With hybrid DFT (HSE06), we obtain for CH₄FMgNa₃O₇P₂ in P2₁/m, no. 11 a calculated bandgap energy of 6.93 eV.
With DFT (r2SCAN), we obtain for SrGa₃Al₄ in P4/mmm, no. 123 a bulk elastic modulus of 65 GPa.
With r2SCAN+U, we obtain for Ce₄WO₁₀ in I4/m, no. 87 an oxygen 2p occupation number per atom of 4.7 and a centre of gravity of the occupied O 2p states with respect to the top of the valence band of -2.96 eV.
Calculations on Au₂SnTe₃ in P3̄m1, no. 164 with r2SCAN+rVV10 yield an ε″ (interband, 0.5 eV) of 118, an ε″ (interband, 0.75 eV) of 95, an ε″ (interband, 1 eV) of 59, an ε″ (interband, 1.25 eV) of 51, an ε″ (interband, 1.5 eV) of 43 and an ε″ (interband, 2 eV) of 21.
With r2SCAN+rVV10, we obtain for Ba₂IrZnN in P4/mmm, no. 123 an elastic shear modulus of 32.3 GPa, an E-modulus of 83.4 GPa, a Poisson's ratio of 0.29, a volumetric mass density of 7.28 g/cc, a bulk modulus under hydrostatic loading of 58.4 GPa and a universal anisotropy index A^U of 3.9.
Calculations on SrAcGa₃ in Cmcm, no. 63 with DFT (r2SCAN) yield an electronic DOS at the Fermi energy of 0.54 per eV per atom.
Calculations on Sr₂CuO₂I in R3̄m, no. 166 with r2SCAN shifted to the HSE06 gap+SOC yield a real part of the refractive index at 589 nm with the electric field perpendicular to c of 1.97 and a refractive index nc at 589 nm of 1.93.
Calculations on Li₂Ag₂ZnF₆ in C2/m, no. 12 with r2SCAN shifted to the HSE06 gap yield a long-wavelength limit of the optical refractive index n∞ of 1.60, an electronic dielectric constant of 2.56, a 589 nm refractive index of 1.62, a static electronic birefringence of 0.005, a Δn at 589 nm of 0.005 and a Vd of 47.
With DFT (r2SCAN), we obtain for HfZrMo in I4mm, no. 107 an average Bader volume per Hf atom of 18.8 Å³, an average Bader volume per Zr atom of 17.6 Å³ and an average Bader volume per Mo atom of 24.1 Å³.
With hybrid DFT (HSE06), we obtain for Cs₂GeOS₂ in C2/m, no. 12 a calculated lowest direct bandgap of 4.09 eV and a calculated Eg^SOC of 4.09 eV.
Calculations on Mg₃FeCr₈O₁₆ in P1, no. 1 with r2SCAN+U yield a net magnetization of 0.00 Bohr magnetons per atom.
Calculations on PdPtCuGe in F4̄3m, no. 216 with DFT (r2SCAN) yield a germanium 4s occupation number per atom of 1.4, a normalized first moment of the occupied Ge 4s projected density of states about EF of -9.84 eV, a germanium 4p occupation number per atom of 2.9 and a normalized first moment of the occupied Ge 4p projected density of states about EF of -4.87 eV.
With DFT (r2SCAN), we obtain for MnGa₂S₄ in Pm, no. 6 a manganese 3d occupation number per atom of 5.3, a centre of gravity of the occupied Mn 3d states with respect to the top of the valence band of -3.20 eV, a gallium 4s occupation number per atom of 1.0, a centre of gravity of the occupied Ga 4s states with respect to the top of the valence band of -8.14 eV, a gallium 4p occupation number per atom of 1.7 and a sulfur 3p occupation number per atom of 4.7.
With DFT (r2SCAN), we obtain for Sr₂AlSi in Amm2, no. 38 a bulk elastic modulus of 38 GPa.
With DFT (r2SCAN), we obtain for YGa₂Ge in P4/mmm, no. 123 a dNN(Ga–Ga) of 2.97 Å and a shortest Y–Ge distance of 2.97 Å.
With DFT (r2SCAN), we obtain for La₂Ag₂GeSi in P6̄m2, no. 187 an electronic DOS at the Fermi energy of 0.13 per eV per atom.
Calculations on RbNaSr₂Br₆ in R3, no. 146 with r2SCAN+rVV10 shifted to the HSE06 gap yield a real part of the refractive index at 589 nm with the electric field perpendicular to c of 1.70 and a refractive index nc at 589 nm of 1.69.
With DFT (r2SCAN), we obtain for CaZr₅N₆ in C2/m, no. 12 a reflectivity at 450 nm of 7 %, a reflectivity at 550 nm of 80 %, a reflectivity at 633 nm of 87 % and a reflectivity at 650 nm of 88 %.
Calculations on TaNb₂Ru₅B₂ in P4/mbm, no. 127 with DFT (r2SCAN) yield a tantalum 5d occupation number per atom of 3.7, a normalized first moment of the occupied Ta 5d projected density of states about EF of -3.54 eV, a niobium 4d occupation number per atom of 3.9, a normalized first moment of the occupied Nb 4d projected density of states about EF of -2.94 eV, a ruthenium 4d occupation number per atom of 7.2 and a normalized first moment of the occupied Ru 4d projected density of states about EF of -3.34 eV.
With DFT (r2SCAN), we obtain for CuC2N8·H2O in C2/c an elastic stiffness constant C11 of 200 GPa, an elastic stiffness constant C12 of 72.5 GPa, an elastic stiffness constant C13 of 61.9 GPa, an elastic stiffness constant C22 of 64.5 GPa, an elastic stiffness constant C23 of 40.7 GPa and an elastic stiffness constant C33 of 46.0 GPa.
Calculations on LaIrPtAl₂ in P4/nmm, no. 129 with DFT (r2SCAN) yield a C_abs/V of a small sphere in water (400–700 nm) of 18 μm²/μm³ and a C_abs/V of a small sphere in water (700–1350 nm) of 5.6 μm²/μm³.
With DFT (r2SCAN), we obtain for Ce₂Pa₂O₇ in Fd3̄m, no. 227 a mean atomic volume of 15.3 Å³/atom.
Calculations on InAl4S7 in Pmn21 with DFT (r2SCAN) yield a density of states effective mass for electrons of 12 m0, an effective density of states in the conduction band at room temperature of 1e+21 per cm³, a gap to the next-higher conduction band in the same spin channel of 0.00 eV, a hole mass of 12 m0, a density-of-states mass md* for holes of 11 m0 and a Nv at room temperature of 8.7e+20 per cm³.
With hybrid DFT (HSE06), we obtain for HfV₂O₆ in Cm, no. 8 a calculated lowest direct bandgap of 2.81 eV and a calculated Eg^SOC of 2.76 eV.